First-principles data

With DFT (PBEsol), we obtain for FeRuPt4 [Cmmm] a volume of 14.2 Å³ per atom.
Calculations on TiNbC₂ [R3m] with r2SCAN+rVV10 yield a volume of 11.0 Å³ per atom.
With HSE12s, we obtain for CoPt₂Cu [P4/mmm] a volume of 14.0 Å³ per atom.
With DFT-LDA, we obtain for Y₂C₃N₆ [C2/m] a volume of 12.0 Å³ per atom.